DFT results

| Crystal | Symmetry | System | Method | Remark | Result |
|---|---|---|---|---|---|
| (2×2)-O/Ru(0001) (0.25 ML, hcp hollow) | - | surface Ru atom (bonded to O and 9 Ru, and to P of the adsorbate; 1.0 Å below the adsorbate-free surface's top heavy atom; one of 2 alike) beside reacted PH3 (split into PH2 (on Ru) and H (on Ru)), adsorbed at a surface density of 0.99 × 10¹⁴ per cm² | PBEsol ΔSCF on r2SCAN+rVV10 geometries | its lab check passed, but had no case like this; other products may be lower | binding energy E$_b$ of the ruthenium 3d5/2 level with respect to the Fermi energy after calibration to one experimental line 280.03 eV; XPS chemical shift of Ru 3d5/2 from the substrate component 0.04 eV |
| the aqueous oxidation of the Si-Si bond of SiH2(SiH3)-SiH3 (a cluster model of silicon) by H2O2 | - | 3 further explicit waters, etchant at 1 mol/L, an alternative to the lowest path found, multistep oxidation | ωB97M-V/SMD//B3LYP-D4 | this method missed its lab check | Gibbs free energy of activation ΔG‡ at 25 °C for the greatest climb from the reactants or any previously reached minimum 140.4 kJ/mol |
| Mo(CH$_2$CHCHCH$_2$)$_2$(CH$_2$CHCHCH)_ads on molybdenum (110) | - | - | rev-vdW-DF2 | - | q$_{ads}$ (Bader) -3.25 e; ΔΦ upon adsorption (1 adsorbate per 1.75 nm²) -0.92 eV; highest-frequency harmonic mode of the adsorbate 3054 cm-1 |
| a-In–Ga–Zn–O with cation ratio In:Ga:Zn = 2:2:1 | - | Ga atom (neighbours O at 1.83, 1.85, 1.85 and 1.86 Å; nearest metal In at 3.04 Å), defect-free, melt-quenched sample 8 | LAK ΔSCF on r2SCAN geometries | not checked against measurements; a learned potential made the glass | Ga 2p binding energy relative to the average for gallium in the defect-free film 0.03 eV |
| silicon (100) surface (2×1) whose dimers each carry one hydrogen atom and one OH group, with all the groups on the same side of the row | - | Cl atom (bonded to Mo; one of 2 alike) of intact adsorbed MoO2Cl2, adsorbed at a surface density of 0.85 × 10¹⁴ per cm² | PBEsol ΔSCF on r2SCAN+rVV10 geometries | its lab check passed, but had no case like this; at best metastable, as a reacted form is lower; less sure, as electrons probably drifted into a level that the hole pulls down | Cl 2p3/2 BE (vs. E$_{vac}$ of the adsorbate-free surface, one-point calibration to experiment) 203.67 eV |
| amorphous SiO$_2$ dried to 1.4 free OH per nm², with strained Si atoms exposed | - | tricarbonyl(trimethylenemethane)ruthenium adsorbed on a full inhibitor layer of aniline (bound by aniline → C6H6N* + H*; 1.4 per nm²), cell footprint 1.45 nm², gas pressure set to 10 Pa | transition-state theory on rev-vdW-DF2//r2SCAN+rVV10 | not checked against measurements; one patch of a glass that a learned potential made; the slab has a lower form; with estimated vibrations | log10 of the equilibrium site occupancy (fraction of sites) by the intact molecule at 250 °C, neglecting reactions -8.6 |
| Sr-deficient perovskite SrTiO$_3$ with 1 Sr-site vacancy and 2 Sr-site La per 8 f.u. | - | most favorable arrangement found, cell and ions relaxed, space group P-4m2, referred to pseudo-cubic axes a ≤ b ≤ c | LDA | the same calculation in PBEsol on the r2SCAN+rVV10 structure missed its lab check | clamped-ion permittivity ε$_∞$,a 6.34; ε$_∞$ along b 6.34; optical-frequency dielectric constant for E ∥ c 6.40 |
| zincblende boron phosphide | - | La incorporated on the B sublattice (LaB), neutral charge state, relaxed off-site La configuration | r2SCAN | rough, as an atom is too loosely held to be harmonic | spring constant for stretching between lanthanum and each of the 3 closest phosphorus atoms adjacent to it or to its initial position 12.1 eV/Å²; spring constant for stretching between lanthanum and each of the 2 closest boron atoms adjacent to it or to its initial position 3.1 eV/Å²; La–P stretching force constant for the 4th nearest P among the neighbors of La and of its initial site 7.9 eV/Å² |
| the aqueous half-reaction [MoO2F2(OH)]⁻ + H2O + e⁻ ⇌ [MoOF2(OH)3]²⁻ | - | - | ωB97M-V/SMD//B3LYP-D4 with no outer waters and a literature proton hydration energy | this method missed its lab check; the method's mean absolute error on like measurements is 0.49 V | standard reduction potential on the SHE scale -0.47 V |
| a single Ir adatom on two layers of pseudomorphic Ru on Ir(111) | - | - | r2SCAN+rVV10 | not checked against measurements; the added element's arrangement is assumed | lowest hopping diffusion barrier 0.654 eV |
| hydrogenated amorphous silicon carbonitride (a-SiCN:H, 39 at.% H, Si$_{36}$N$_{22}$C$_{28}$H$_{54}$ cell) | - | reaction Si-H + H2S → Si-SH + H2 of one molecule with one Si-H bond, arithmetic mean across 3 typical bonds | PBE0-D3(BJ) on r2SCAN+rVV10 geometries | the same calculation in r2SCAN+rVV10 missed its lab check on reaction energies; the glass is a bond-switching model | reaction energy ΔE (from the isolated molecule and bare glass, byproduct released as gas, negative if favorable) -0.43 eV |
| PH$_3$ adsorbed on the (110) facet of Mo$_3$Si with Si as the terminating layer | - | - | optB88-vdW//rev-vdW-DF2 | the same calculation in rev-vdW-DF2 missed its lab check on binding energies | harmonic-oscillator adsorption free energy at 10 Pa, 200 °C -0.08 eV; harmonic-oscillator adsorption free energy at 10 Pa, 300 °C 0.15 eV; harmonic-oscillator adsorption free energy at 10 Pa, 400 °C 0.39 eV |
| amorphous InGaZnO4 | - | In atom (with a share of the trapped electrons; neighbours O at 2.18, 2.24 and 2.40 Å; nearest metal Ga at 2.77 Å; 2.56 Å from the defect) at an O vacancy holding one H (charge -1; as H on metal; the missing O was bonded to 1 In, 1 Ga and 1 Zn; nearest metals Ga at 1.8 Å, Zn at 2.1 Å, In at 2.6 Å, Zn at 2.7 Å and Zn at 3.3 Å) | r2SCAN | not checked against measurements; a learned potential made the glass; it may ionize in a larger cell; metals trap two of the electrons, and in HSE06 such forms are almost never as stable as charge +1; includes a lasting rearrangement of the glass; without the cell's charged background, about 0.2 eV higher per unit of positive charge; with the core hole its sign may differ | initial-state In 1s binding energy relative to the average for indium in the defect-free film 0.43 eV; initial-state In 1s core-level shift (CLS) from the same atom's binding energy in the pristine structure 0.36 eV |
| acid dissociation [Ga(OH)$_3$(H$_2$O)$_2$] ⇌ [Ga(OH)$_4$]⁻ + H$_2$O + H⁺ in aqueous solution | - | - | r2SCAN-D4/SMD//B3LYP-D4 with no outer waters and a literature proton hydration energy | the same calculation in ωB97M-V/SMD missed its lab check; the method's mean absolute error on like measurements is 4.0 log units | acid dissociation constant (pKa) at 25 °C 3.2 |
| gas-phase dissociation SnMe(OMe)3 → SnMe(OMe)2 + OCH3 | - | - | B2GP-PLYP-D3(BJ)//ωB97X-D3(BJ) | not checked against measurements | BDE at 0 K 3.30 eV |
| H-passivated Si$_{0.5}$Ge$_{0.5}$(001)-2×1, except at the reaction site | - | reaction Cl* + H* → HCl(g) (recombinative desorption) at neighbouring atoms of two dimers in one row (Si-Cl and Si-H), cell cross-section 2.46 nm² parallel to the surface | transition-state theory on rev-vdW-DF2//r2SCAN+rVV10 | r2SCAN+rVV10 missed its lab check on barriers; one random arrangement of the alloy; the products lie above the transition state | log10 of the rate constant in s⁻¹ at 400 °C -6.2; log10 of the rate constant in s⁻¹ at 600 °C -1.5; log10 of the rate constant in s⁻¹ at 800 °C 1.4; log10 of the rate constant in s⁻¹ at 1000 °C 3.4 |
| 2×1 reconstruction of Si(100) saturated with one H per dimer atom, compared against amorphous SiO$_2$ carrying 4.1 OH per nm² | - | initial uptake of MoOF4 with no inhibitor, at 10 Pa precursor | transition-state theory on r2SCAN+rVV10 (no better than guessing on published processes) | this method missed its lab check on sticking probabilities; first steps on ideal surfaces, not a film's selectivity; one patch of a glass that a learned potential made; the limits are for a further step that takes 1 s or no time; the slab has a lower form; this approach missed its lab check on selectivity; uptake on H-terminated Si is rough | lower limit on log10 of the uptake rate on H-terminated Si normalized to that on SiO$_2$ at 250 °C -12.0; lower limit on log10 of the uptake rate on H-terminated Si normalized to that on SiO$_2$ at 400 °C -9.5; lower limit on log10 of the uptake rate on H-terminated Si normalized to that on SiO$_2$ at 550 °C -9.0; upper bound on log10 of the ratio of the uptake rate on H-terminated Si to that on SiO$_2$ at 250 °C -8.4; upper bound on log10 of the ratio of the uptake rate on H-terminated Si to that on SiO$_2$ at 400 °C -6.8; upper bound on log10 of the ratio of the uptake rate on H-terminated Si to that on SiO$_2$ at 550 °C -5.4 |
| HBr adsorbate on a clean InP(110) substrate | - | molecular adsorption, coverage 0.68 nm⁻² | ωB97M-V//r2SCAN+rVV10 | the same calculation in r2SCAN+rVV10 missed its lab check; at best metastable, as a reacted form is lower in r2SCAN+rVV10 | adsorbate binding energy E$_b$ (more negative = stronger binding) -0.44 eV |
| 4H-silicon carbide | - | C-P pair (CSi–PSi), 4H polytype, charge +1, on the Si site with 4 C at 1.88 to 1.89 Å, atom: C with 4 C at 1.66 to 1.72 Å, part of the defect | r2SCAN | - | net Bader charge on C in the ground state 0.09 e |
| bare TiN(100) | - | surface N atom (bonded to 5 Ti, and to Si of the adsorbate; level with the adsorbate-free surface's top heavy atom) beside intact adsorbed SiH3(NiPr2), coverage 0.86 per nm² | r2SCAN+rVV10 | - | minimum N–Ti bond length 2.13 angstrom; largest bonded N–Ti distance 2.24 angstrom; d(N–Si_ads) 1.76 angstrom |
| otherwise H-covered Ge(001)-2×1 | - | band of the rock of SiH3 bonded to Ge (4 modes per cell) at the reacting site after the step Si2H6(g) → SiH3* + SiH3* (at the two atoms of one dimer (bare Ge and bare Ge)), 2.6 nm² cell | rev-vdW-DF2 | not checked against measurements; the product may have lower forms | out-of-plane IR intensity per cell 0.9 km/mol |
| (-111) face of bare monoclinic ZrO$_2$ | - | ordered monolayer of the thiol C4H10S (R-SH → RS* + H*, R = butyl, H* on a surface anion), packing density 2.25 molecules/nm², 1 per supercell | BEEF-vdW on rev-vdW-DF2 geometries | not checked against measurements | per-molecule reaction energy ΔE$_r$ (from the uncoated surface and gaseous reactant, ΔE$_r$ < 0 favorable) -1.13 eV |
| CsCl-type AlSc | - | - | r2SCAN+rVV10//rev-vdW-DF2 | counts from a magnetic state of an element, which rev-vdW-DF2 finds nonmagnetic | ΔH$_f$(298 K), harmonic approximation -0.487 eV/atom |
| bare monoclinic HfO2(-111) | - | C atom (in C6H18HfN3; bonded to 3 H and N; one of 6 alike) of the adsorbed product of the step Hf(NMe2)4 → Hf(NMe2)3* + NMe2*, coverage 0.76 per nm² | HSE06 ΔSCF on r2SCAN+rVV10 geometries | not checked against measurements; the product may have lower forms | ΔE$_B$(C 1s) vs. C bonded to 3 H and 1 N in Hf(NMe2)4(g) -0.01 eV |
| amorphous In-Ga-Zn oxide (In:Ga:Zn = 4:1:1) | - | O atom (bonded to 3 In at 2.05 to 2.15 Å), defect-free, quenched sample 2 | LAK on r2SCAN geometries | such values missed their lab check; a learned potential made the glass | ¹⁷O quadrupole coupling constant (C_Q) 4.63 MHz |
| wurtzite AlN with 8.33% Ca and 8.33% Si on the cation sublattice | - | stress-free, Al$_{40}$Ca$_4$Si$_4$N$_{48}$ SQS supercell, one configuration, monodomain | PBEsol | not checked against measurements | piezoelectric modulus e$_{33}$ 1.59 C/m²; piezoelectric modulus e$_{31}$ -0.56 C/m²; piezoelectric modulus e$_{15}$ -0.39 C/m²; thin-film piezoelectric stress constant e31,f (clamped) -1.13 C/m² |
| 5-layer stack of GaS in AbbA BccB AbbA BccB AbbA stacking | - | sites labeled bottom to top, uppercase for anions and lowercase for cations | optB86b-vdW | not checked against measurements | vertical distance between the adjacent surface atomic planes of layers 1 and 2, counted from the bottom 3.124 angstrom; vertical distance between the adjacent surface atomic planes of layers 2 and 3, counted from the bottom 3.121 angstrom; vertical distance between the adjacent surface atomic planes of layers 3 and 4, counted from the bottom 3.121 angstrom; vertical distance between the adjacent surface atomic planes of layers 4 and 5, counted from the bottom 3.124 angstrom |
| the gas-phase silylation Cu(Me-amd) + Si2H6 → Cu(SiH3) + SiH3N(C(CH3)(NCH3))(CH3) | - | Me-amd: N,N'-dimethylacetamidinate | ωB97X-D3(BJ) | - | length of the reacting Cu–N bond in the first reactant 2.03 angstrom; Cu-N Mayer BO (reacting bond, reactant 1) 0.94; Hirshfeld atomic charge on copper in reactant 1 0.38 e; Si-Si bond length (reacting bond, second reactant) 2.33 angstrom; Mayer bond order of the reacting Si–Si bond in the second reactant 0.95; partial atomic charge (Hirshfeld) on the reacting silicon of the second reactant 0.2 e |
| amorphous Si$_{44}$O$_{66}$ cell representing SiOₓ at x = 1.5 | - | reaction Si-Si + HF → Si-F + H-Si of one molecule with one Si-Si bond, at one representative 2.32 Å bond, attacked Si coordinated to 3 O and 1 Si, leaving Si coordinated to 2 O and 2 Si at 97°, 109° and 130° to that bond | r2SCAN+rVV10 | the glass is a bond-switching model | zero-point energy correction to the pre-reaction complex energy (relative to the free gas and the empty glass) 0.08 eV; ZPE correction to ΔE$_{rxn}$ (relative to the separated gas molecule and glass) 0.09 eV |
| clean Cu(111) surface | - | hexamethyldisilazane adsorbed, cell footprint 0.88 nm² | transition-state theory on r2SCAN+rVV10 | crowded by its periodic images | activation energy for molecular desorption from the Arrhenius equation at 250 °C 0.77 eV; log10 of the desorption prefactor of the molecularly adsorbed species in s⁻¹ at 250 °C 16.3; base-10 logarithm of the rate constant for desorption of the intact molecule in s⁻¹ at 150 °C 7.1; base-10 logarithm of the rate constant for desorption of the intact molecule in s⁻¹ at 250 °C 8.9; base-10 logarithm of the rate constant for desorption of the intact molecule in s⁻¹ at 350 °C 10.0; base-10 logarithm of the rate constant for desorption of the intact molecule in s⁻¹ at 450 °C 10.9 |
| monoclinic ZrO$_2$ of space group P21/c doped with La at a 3.12% cation-site fraction and F at a 1.56% anion-site fraction | - | zero external stress, random alloy modelled by one Zr$_{31}$LaO$_{63}$F SQS | LDA | not checked against measurements | pseudocubic short-axis length 5.113 angstrom; second-longest pseudocubic lattice parameter 5.198 angstrom; longest pseudocubic lattice parameter 5.253 angstrom |
| cubic boron arsenide | F-43m | C-H pair (C$_{\mathrm{As}}$–H$_{\mathrm{i}}$), ground-state structure at each charge state q | r2SCAN | not checked against measurements | V$_{rel}$ (q = -1, E$_F$ = VBM) -7.2 Å3; ΔV$_{rel}$ (q = -1, E$_F$ = E$_C$) -6.0 Å3; gradient of formation energy against tensile biaxial strain, (001) plane, charge -1, p-type limit (E$_F$ at VBM) 97 meV/%; dE_f/dε for uniaxial stress ∥ [110] (ε > 0 in tension, q = -1, E$_F$ = E$_{VBM}$, min. over orientations) -27 meV/%; maximum strain derivative of the defect formation energy over orientations, uniaxial tension along [110], charge state -1, Fermi level at the VBM 122 meV/% |